Computed values

| Formula | System | Method | Remark | Result |
|---|---|---|---|---|
| aqueous cleavage of the Si-H bond of Si(AsH2)(SiH3)(OH)-H (a cluster model of silicon with arsenic) by OH⁻ | 3 additional explicit water molecules, 1 M etchant, associative mechanism | PBE0-D3(BJ)/SMD//B3LYP-D4 | this method missed its lab check; the change with temperature is unreliable | log10 of the per-bond transition state theory rate in s⁻¹ at 80 °C in 1 M etchant 3.6 |
| aqueous cleavage of the Hf-O bond of Hf(OH)3-OY(OH)2(H2O) (a cluster model of doped or mixed HfO2) by HCl | via initial addition of the incoming ligand to the metal, 1 M etchant as a preformed complex, 3 added explicit waters | ωB97M-V/C-PCM//B3LYP-D4 | this method missed its lab check; the change with temperature is unreliable; the metal has fewer neighbors than in many solids, so may react far more easily than its film; the metal may hold too few waters; ωB97M-V's barriers on metals are below measured ones; forms with a further bridge, which can be much lower, were left out | log10 of the per-bond transition state theory rate in s⁻¹ at 80 °C with 1 M preformed etchant complex -0.3 |
| aqueous cleavage of the Si-O bond of Si(OH)2-O in the ring Si(OH)2O(Si(OH)2O) (a cluster model of strained SiO2) by HF with H3O⁺ | 1 M pre-complexed etchant, +3 explicit H2O, associative route | LC-ωPBE-D3(BJ)/SMD//B3LYP-D4 | this method missed its lab check; the change with temperature is unreliable | log10 of the per-bond transition state theory rate in s⁻¹ at 80 °C with 1 M preformed etchant complex 6.0 |
| aqueous Si(OSiH₃)₂(NH₂)-NHSiH₃ + HF + H₃O⁺ reaction (Si–N cleavage, silicon oxynitride cluster model) | 1 M pre-complexed etchant, +3 explicit H2O, associative route | LC-ωPBE-D3(BJ)/SMD//B3LYP-D4 | this method missed its lab check; the change with temperature is unreliable; probably overstates the barrier, as another protonated group would leave first; another path, with a much lower barrier, may be taken instead; ωB97M-V's Si-N barriers are far below those from measured etch rates | log10 of the per-bond transition state theory rate in s⁻¹ at 80 °C with 1 M preformed etchant complex 7.6 |
| aqueous oxidation of the Si-H bond of Si(OSiH3)(SiH3)(OH)-H (a cluster model of silicon with oxygen) by H2O2 | with 3 extra water molecules treated explicitly, 1 mol L⁻¹ etchant, oxidation via a multistep mechanism | PBE0-D3(BJ)/SMD//B3LYP-D4 | this method missed its lab check; the change with temperature is unreliable | log10 of the per-bond transition state theory rate in s⁻¹ at 80 °C in 1 M etchant -2.8 |
| Si–H bond scission by OH⁻(aq) in the SiGe model cluster SiH(GeH₃)F–H | 3 additional explicit water molecules, 1 M etchant, associative mechanism | ωB97M-V/C-PCM//B3LYP-D4 | this method missed its lab check; the change with temperature is unreliable; rough, as its top isn't a saddle | log10 of the per-bond transition state theory rate in s⁻¹ at 80 °C in 1 M etchant 4.9 |
| the aqueous oxidation of the Si-Si bond of SiH2F-SiH3 (a cluster model of silicon) by H2O2 | 3 further explicit waters, etchant at 1 mol/L, multistep oxidation | DLPNO-CCSD(T)/CBS//B3LYP-D4 plus ωB97M-V/SMD solvation | this method missed its lab check; the change with temperature is unreliable | log10 of the per-bond transition state theory rate in s⁻¹ at 80 °C in 1 M etchant -3.1 |
| Si–O bond cleavage in Si(OH)F₂-OSi(OH)₃ (a cluster model of SiO₂) by HF in aqueous solution | 3 additional explicit water molecules, 1 M etchant, associative mechanism | r²SCAN-D4/SMD//B3LYP-D4 | this method missed its lab check; the change with temperature is unreliable | log10 of the per-bond transition state theory rate in s⁻¹ at 80 °C in 1 M etchant 7.6 |
| Ge-Si bond breaking by HF₂⁻(aq) in SiGe modeled as a GeH(SiH₃)(OH)-SiH₃ cluster | 3 extra explicit H2O, [etchant] = 1 M, direct route, no adduct | ωB97M-V/C-PCM//B3LYP-D4 | this method missed its lab check; the change with temperature is unreliable; ωB97M-V's barriers for Ge and SiGe are far above those from measured etch rates | log10 of the per-bond transition state theory rate in s⁻¹ at 80 °C in 1 M etchant -9.5 |
| aqueous cleavage of the Si-O bond of Si(OH)-O at a corner of the prism Si6O9, on the edge between its two triangles, whose other corners bear H (a cluster model of SiO2) by H3PO4 | 3 additional explicit water molecules, 1 M etchant, associative mechanism | LC-ωPBE-D3(BJ)/SMD//B3LYP-D4 | this method missed its lab check; the change with temperature is unreliable | log10 of the per-bond transition state theory rate in s⁻¹ at 80 °C in 1 M etchant -1.1; log10 of the per-bond transition state theory rate in s⁻¹ at 160 °C in 1 M etchant -0.6 |
| aqueous cleavage of the Si-O bond of Si(CH3)3-OSi(OH)3 (a cluster model of a silylated oxide or low-k film) by water (helped by H2PO4⁻) | 3 extra explicit H2O, [etchant] = 1 M, direct route, no adduct | r²SCAN-D4/SMD//B3LYP-D4 | this method missed its lab check; the change with temperature is unreliable | log10 of the per-bond transition state theory rate in s⁻¹ at 80 °C in 1 M etchant -4.1; log10 of the per-bond transition state theory rate in s⁻¹ at 160 °C in 1 M etchant -3.0 |
| the aqueous cleavage of the Ti-N bond of Ti(OH)3-NHTi(OH)3 (a cluster model of the oxidised surface of a nitride of Ti) by H2PO4⁻ | 3 further explicit waters, etchant at 1 mol/L, a path on which the metal first binds the new group | PBE0-D3(BJ)/SMD//B3LYP-D4 | this method missed its lab check; the change with temperature is unreliable; the metal has fewer neighbors than in many solids, so may react far more easily than its film; the metal may hold too few waters; ωB97M-V's barriers on metals are below measured ones; forms with a further bridge, which can be much lower, were left out | log10 of the per-bond transition state theory rate in s⁻¹ at 80 °C in 1 M etchant 9.4; log10 of the per-bond transition state theory rate in s⁻¹ at 160 °C in 1 M etchant 10.3 |